When PrCuCd (P-62m) is calculated with DFT (r2SCAN), the unscreened Drude plasma energy is 3.66 eV, the smallest principal value of unscreened ħω_p is 3.20 eV, the first (lowest) plasmon energy is 11.62 eV, the Q$_{LSP}$ (−ε′/ε″) at 633 nm is 0.08, the solar absorptivity of the opaque material is 39 % and the VLT (10 nm film) is 25 %.
When Ca7Ag3N2 (Cmmm) is calculated with DFT (r2SCAN), the unscreened Drude plasma energy is 3.22 eV, the smallest principal value of unscreened ħω_p is 2.09 eV, the first (lowest) plasmon energy is 9.71 eV, the solar absorptivity of the opaque material is 51 %, the VLT (10 nm film) is 49 % and the hyperbolic bandwidth is 0.00 eV.
When BaAgZn$_{2}$ (R3m) is calculated with DFT (r2SCAN), the unscreened Drude plasma energy is 5.04 eV, the smallest principal value of unscreened ħω_p is 2.63 eV, the first (lowest) plasmon energy is 8.00 eV, the Q$_{LSP}$ (−ε′/ε″) at 633 nm is 1.3, the solar absorptivity of the opaque material is 35 % and the VLT (10 nm film) is 51 %.
When YZnGa (P-6m2) is calculated with DFT (r2SCAN), the unscreened Drude plasma energy is 5.20 eV, the smallest principal value of unscreened ħω_p is 4.74 eV, the first (lowest) plasmon energy is 14.03 eV, the Q$_{LSP}$ (−ε′/ε″) at 633 nm is 0.34, the solar absorptivity of the opaque material is 45 % and the VLT (10 nm film) is 40 %.
We ran DFT (r2SCAN) on Ba$_{2}$CaGa$_{2}$ (R-3m) and found that its unscreened Drude plasma energy is 2.26 eV, its smallest principal value of unscreened ħω_p is 1.93 eV, its first (lowest) plasmon energy is 9.66 eV, its solar absorptivity of the opaque material is 51 %, its VLT (10 nm film) is 26 % and its hyperbolic bandwidth is 0.00 eV.
When LaCu$_{2}$Ge$_{2}$ (P4/nmm) is calculated with DFT (r2SCAN), the unscreened Drude plasma energy is 4.54 eV, the smallest principal value of unscreened ħω_p is 3.83 eV, the first (lowest) plasmon energy is 14.58 eV, the solar absorptivity of the opaque material is 42 %, the VLT (10 nm film) is 27 % and the hyperbolic bandwidth is 0.00 eV.
We ran DFT (r2SCAN) on SmRuSi (P4/nmm) and found that its unscreened Drude plasma energy is 3.33 eV, its smallest principal value of unscreened ħω_p is 3.16 eV, its first (lowest) plasmon energy is 16.35 eV, its solar absorptivity of the opaque material is 50 %, its VLT (10 nm film) is 28 % and its hyperbolic bandwidth is 0.00 eV.
We ran DFT (r2SCAN) on FePtP (P4/nmm) and found that its unscreened Drude plasma energy is 2.27 eV, its smallest principal value of unscreened ħω_p is 1.23 eV, its first (lowest) plasmon energy is 22.40 eV, its solar absorptivity of the opaque material is 49 %, its VLT (10 nm film) is 27 % and its hyperbolic bandwidth is 0.00 eV.
When Sr$_{3}$Ta$_{4}$O$_{12}$ (Im-3) is calculated with DFT (r2SCAN), the unscreened Drude plasma energy is 3.79 eV, the first (lowest) plasmon energy is 1.97 eV, the spectral width of the transmission window above the plasmon is 2.91 eV and the mean interband ε″ (800–2500 nm) is 1.1.
We ran DFT (r2SCAN) on Ti$_{4}$Ru$_{5}$In (P4/mmm) and found that its unscreened Drude plasma energy is 3.87 eV, its smallest principal value of unscreened ħω_p is 2.86 eV, its first (lowest) plasmon energy is 12.57 eV, its solar absorptivity of the opaque material is 44 %, its VLT (10 nm film) is 11 % and its hyperbolic bandwidth is 0.00 eV.
When Ta5Mo3 (C2/m) is calculated with DFT (r2SCAN), the unscreened Drude plasma energy is 5.81 eV, the smallest principal value of unscreened ħω_p is 4.92 eV, the first (lowest) plasmon energy is 10.34 eV, the Q$_{LSP}$ (−ε′/ε″) at 633 nm is 0.04, the solar absorptivity of the opaque material is 36 % and the VLT (10 nm film) is 20 %.
We ran DFT (r2SCAN) on ScZr$_{2}$Al$_{2}$ (P4/mbm) and found that its unscreened Drude plasma energy is 3.48 eV, its smallest principal value of unscreened ħω_p is 2.33 eV, its first (lowest) plasmon energy is 15.50 eV, its solar absorptivity of the opaque material is 48 %, its VLT (10 nm film) is 37 % and its hyperbolic bandwidth is 0.00 eV.
We ran r2SCAN+rVV10 on Sr3Ni2Cu2Sb4 (P-3m1) and found that its unscreened Drude plasma energy is 3.02 eV, its smallest principal value of unscreened ħω_p is 0.35 eV, its first (lowest) plasmon energy is 12.96 eV, its solar absorptivity of the opaque material is 59 %, its VLT (10 nm film) is 39 % and its hyperbolic bandwidth is 0.44 eV.
When Ca2PdSi (P21/m) is calculated with DFT (r2SCAN), the unscreened Drude plasma energy is 2.34 eV, the smallest principal value of unscreened ħω_p is 0.99 eV, the first (lowest) plasmon energy is 11.48 eV, the Q$_{LSP}$ (−ε′/ε″) at 633 nm is 0.05, the solar absorptivity of the opaque material is 50 % and the VLT (10 nm film) is 40 %.
When NbPdAl (Cmcm) is calculated with DFT (r2SCAN), the unscreened Drude plasma energy is 5.59 eV, the smallest principal value of unscreened ħω_p is 3.98 eV, the first (lowest) plasmon energy is 17.72 eV, the Q$_{LSP}$ (−ε′/ε″) at 633 nm is 0.26, the solar absorptivity of the opaque material is 38 % and the VLT (10 nm film) is 28 %.
We ran DFT (r2SCAN) on Ca2AuAl7 (P-4m2) and found that its unscreened Drude plasma energy is 4.21 eV, its smallest principal value of unscreened ħω_p is 1.71 eV, its first (lowest) plasmon energy is 13.56 eV, its solar absorptivity of the opaque material is 38 %, its VLT (10 nm film) is 13 % and its hyperbolic bandwidth is 0.18 eV.
We ran DFT (r2SCAN) on Ta5NbPt2 (P-4m2) and found that its unscreened Drude plasma energy is 2.89 eV, its smallest principal value of unscreened ħω_p is 2.83 eV, its first (lowest) plasmon energy is 17.29 eV, its solar absorptivity of the opaque material is 36 %, its VLT (10 nm film) is 12 % and its hyperbolic bandwidth is 0.00 eV.
When Ca$_{3}$Pd$_{9}$B$_{2}$Bi (P-3m1) is calculated with DFT (r2SCAN), the unscreened Drude plasma energy is 2.08 eV, the smallest principal value of unscreened ħω_p is 2.01 eV, the Q$_{LSP}$ (−ε′/ε″) at 633 nm is 0.29, the solar absorptivity of the opaque material is 42 %, the VLT (10 nm film) is 31 % and the hyperbolic bandwidth is 0.00 eV.
We ran DFT (r2SCAN) on V$_{2}$P (Pnma) and found that its unscreened Drude plasma energy is 3.70 eV, its smallest principal value of unscreened ħω_p is 3.52 eV, its first (lowest) plasmon energy is 22.57 eV, its Q$_{LSP}$ (−ε′/ε″) at 633 nm is 0.09, its solar absorptivity of the opaque material is 38 % and its VLT (10 nm film) is 21 %.
We ran DFT (r2SCAN) on LaRuAl$_{3}$ (P6$_{3}$/mmc) and found that its unscreened Drude plasma energy is 1.88 eV, its smallest principal value of unscreened ħω_p is 1.54 eV, its first (lowest) plasmon energy is 14.52 eV, its solar absorptivity of the opaque material is 49 %, its VLT (10 nm film) is 25 % and its hyperbolic bandwidth is 0.00 eV.
We ran DFT (r2SCAN) on Sr$_{2}$AgGa$_{5}$ (Cmcm) and found that its unscreened Drude plasma energy is 3.39 eV, its smallest principal value of unscreened ħω_p is 2.29 eV, its first (lowest) plasmon energy is 12.05 eV, its Q$_{LSP}$ (−ε′/ε″) at 633 nm is 0.08, its solar absorptivity of the opaque material is 39 % and its VLT (10 nm film) is 21 %.
We ran DFT (r2SCAN) on SrPd$_{6}$Si$_{6}$ (Ibam) and found that its unscreened Drude plasma energy is 3.02 eV, its smallest principal value of unscreened ħω_p is 2.81 eV, its first (lowest) plasmon energy is 17.29 eV, its solar absorptivity of the opaque material is 45 %, its VLT (10 nm film) is 25 % and its hyperbolic bandwidth is 0.00 eV.
We ran r2SCAN+rVV10 on BaSr$_{2}$MgO (P4/mmm) and found that its unscreened Drude plasma energy is 2.72 eV, its smallest principal value of unscreened ħω_p is 2.64 eV, its first (lowest) plasmon energy is 5.89 eV, its Q$_{LSP}$ (−ε′/ε″) at 633 nm is 0.06, its solar absorptivity of the opaque material is 52 % and its VLT (10 nm film) is 51 %.
When LaZnSn (P6$_{3}$/mmc) is calculated with DFT (r2SCAN), the unscreened Drude plasma energy is 3.36 eV, the smallest principal value of unscreened ħω_p is 2.79 eV, the first (lowest) plasmon energy is 12.77 eV, the solar absorptivity of the opaque material is 52 %, the VLT (10 nm film) is 35 % and the hyperbolic bandwidth is 0.00 eV.
We ran DFT (r2SCAN) on SrCa2GeN (P4/mmm) and found that its unscreened Drude plasma energy is 2.60 eV, its smallest principal value of unscreened ħω_p is 1.50 eV, its first (lowest) plasmon energy is 10.51 eV, its solar absorptivity of the opaque material is 67 %, its VLT (10 nm film) is 73 % and its hyperbolic bandwidth is 0.00 eV.
When CsCl-type LaHg (Pm-3m) is calculated with DFT (r2SCAN), the unscreened Drude plasma energy is 4.82 eV, the first (lowest) plasmon energy is 7.50 eV, the Q$_{LSP}$ (−ε′/ε″) at 633 nm is 0.33, the solar absorptivity of the opaque material is 36 %, the VLT (10 nm film) is 29 % and the mean interband ε″ (800–2500 nm) is 32.
We ran DFT (r2SCAN) on ordered Mg$_{7}$Ga$_{0.5}$Al$_{0.5}$ (P-6m2) and found that its unscreened Drude plasma energy is 5.88 eV, its smallest principal value of unscreened ħω_p is 5.75 eV, its first (lowest) plasmon energy is 11.50 eV, its Q$_{LSP}$ (−ε′/ε″) at 633 nm is 2.6, its solar absorptivity of the opaque material is 12 % and its VLT (10 nm film) is 20 %.
We ran DFT (r2SCAN) on LaSc2Zr (Pmmm) and found that its unscreened Drude plasma energy is 3.49 eV, its smallest principal value of unscreened ħω_p is 2.73 eV, its first (lowest) plasmon energy is 12.83 eV, its Q$_{LSP}$ (−ε′/ε″) at 633 nm is 0.32, its solar absorptivity of the opaque material is 37 % and its VLT (10 nm film) is 25 %.
We ran DFT (r2SCAN) on AgGaAl$_{2}$ (P4/mmm) and found that its unscreened Drude plasma energy is 9.69 eV, its smallest principal value of unscreened ħω_p is 8.31 eV, its first (lowest) plasmon energy is 14.66 eV, its Q$_{LSP}$ (−ε′/ε″) at 633 nm is 1.4, its solar absorptivity of the opaque material is 14 % and its VLT (10 nm film) is 11 %.
When LuNiGa2 (Cmcm) is calculated with DFT (r2SCAN), the unscreened Drude plasma energy is 4.24 eV, the smallest principal value of unscreened ħω_p is 3.50 eV, the first (lowest) plasmon energy is 14.93 eV, the Q$_{LSP}$ (−ε′/ε″) at 633 nm is 0.13, the solar absorptivity of the opaque material is 44 % and the VLT (10 nm film) is 24 %.
When Mg$_{2}$RhPd (P4/mmm) is calculated with DFT (r2SCAN), the unscreened Drude plasma energy is 5.52 eV, the smallest principal value of unscreened ħω_p is 5.39 eV, the first (lowest) plasmon energy is 14.89 eV, the Q$_{LSP}$ (−ε′/ε″) at 633 nm is 0.41, the solar absorptivity of the opaque material is 37 % and the VLT (10 nm film) is 27 %.
We ran DFT (r2SCAN) on NbVW$_{14}$ (Cmmm) and found that its unscreened Drude plasma energy is 6.79 eV, its smallest principal value of unscreened ħω_p is 6.71 eV, its first (lowest) plasmon energy is 15.82 eV, its Q$_{LSP}$ (−ε′/ε″) at 633 nm is 0.01, its solar absorptivity of the opaque material is 38 % and its VLT (10 nm film) is 19 %.